{"compound": "VAu", "space_group": "P4/mmm", "method": "DFT-r2SCAN", "density of states within about 0.2 eV of the Fermi energy [states/eV per atom]": 1.195, "average band velocity magnitude at EF [10⁵ m/s]": 3.609, "free-carrier plasma energy averaged over all directions [eV]": 5.822, "Drude ħω_p (ab-plane component) [eV]": 6.195, "Drude plasma frequency for light polarized along c [eV]": 4.992, "direction-averaged resistivity scaling figure of merit (ρ0λ) [10⁻¹⁶ Ω m²]": 6.346}
{"compound": "W2CrSi2C5", "space_group": "P3m1", "method": "BLYP", "density of states within about 0.2 eV of the Fermi energy [states/eV per atom]": 0.419, "spin polarization near the Fermi level [%]": 5.48, "highest spin moment of any atom [μ_B]": 1.270}
{"compound": "SiS2F5", "space_group": "C2/m", "method": "rVV10", "density of states within about 0.2 eV of the Fermi energy [states/eV per atom]": 0.176}
{"compound": "Ta8Ag", "space_group": "I4/mmm", "method": "optPBE-vdW", "density of states within about 0.2 eV of the Fermi energy [states/eV per atom]": 0.922}
{"compound": "Ge9C", "space_group": "R3m", "system": "ε = +1.6% along [0001], all other strain components zero", "method": "GFN1-xTB (tight binding)", "density of states within about 0.2 eV of the Fermi energy [states/eV per atom]": 0.123, "E_strained − E_unstrained [meV per atom]": 2.458, "uniaxial normal stress (compression negative) [GPa]": 2.231}
{"compound": "Sn3Se4Te2", "space_group": "P-3m1", "method": "rev-vdW-DF2", "remark": "doubtful: it relaxed to a cell whose proportions differ from the given one's by over 8%", "density of states within about 0.2 eV of the Fermi energy [states/eV per atom]": 0.299}
{"compound": "RuCuSn", "space_group": "P4/nmm", "method": "DFT-HSE06", "density of states within about 0.2 eV of the Fermi energy [states/eV per atom]": 0.378}
{"compound": "BaCo2Sb2", "space_group": "I4/mmm", "method": "DFT-HSE06", "remark": "doubtful: it relaxed to a cell whose proportions differ from the given one's by over 8%", "density of states within about 0.2 eV of the Fermi energy [states/eV per atom]": 0.285, "spin polarization near the Fermi level [%]": -46.02, "C11 [GPa]": 113.2, "C12 [GPa]": 14.89, "C13 [GPa]": 33.74, "C33 [GPa]": 70.15}
{"compound": "BaIrNiCu", "space_group": "R3m", "method": "rMS-RPBEl", "density of states within about 0.2 eV of the Fermi energy [states/eV per atom]": 0.700, "average band velocity magnitude at EF [10⁵ m/s]": 2.433}
{"compound": "ZnHfBi", "space_group": "P4/nmm", "method": "HISS", "density of states within about 0.2 eV of the Fermi energy [states/eV per atom]": 0.369}
{"compound": "HfZr2Ru3", "space_group": "P4/mmm", "method": "DFT-r2SCAN", "density of states within about 0.2 eV of the Fermi energy [states/eV per atom]": 0.238}
{"compound": "YAuNi", "space_group": "Imma", "method": "DFT (LDA)", "density of states within about 0.2 eV of the Fermi energy [states/eV per atom]": 0.631}
{"compound": "HfZrMo4", "space_group": "F-43m", "method": "DFT (LDA)", "density of states within about 0.2 eV of the Fermi energy [states/eV per atom]": 0.539}
{"compound": "zinc diarsenide (ZnAs2)", "space_group": "P-3m1", "method": "DFT (LDA)", "density of states within about 0.2 eV of the Fermi energy [states/eV per atom]": 0.351, "average band velocity magnitude at EF [10⁵ m/s]": 9.087}
{"compound": "TiRuNiAl", "space_group": "P4mm", "method": "DFT-PBEsol", "density of states within about 0.2 eV of the Fermi energy [states/eV per atom]": 0.373, "average band velocity magnitude at EF [10⁵ m/s]": 3.671, "shear modulus (VRH average) [GPa]": 96.89, "isotropic Young's modulus in the Voigt–Reuss–Hill (VRH) scheme [GPa]": 250.1, "C11 [GPa]": 319.8, "C12 [GPa]": 153.8}
{"compound": "VTaGe4", "space_group": "C2/m", "system": "at 20 GPa", "method": "DFT (LDA)", "density of states within about 0.2 eV of the Fermi energy [states/eV per atom]": 0.306}